TiBr$_4$ adsorbed on the fluorinated α-Al$_2$O$_3$(0001) surface with a bridging F density of 15.3 nm⁻², molecular adsorption, coverage 0.73 nm⁻²; r2SCAN+rVV10 (remark: not checked against measurements); E$_{ads}$ (negative for stable adsorption): -0.38 eV
CH$_3$CN on Mo(110); RPBE//rev-vdW-DF2 (remark: the same calculation in rev-vdW-DF2 missed its lab check); adsorption energy (negative values indicate binding): -2.25 eV; energy of formation from CH$_4$(g), NH$_3$(g) and H$_2$(g): 1.24 eV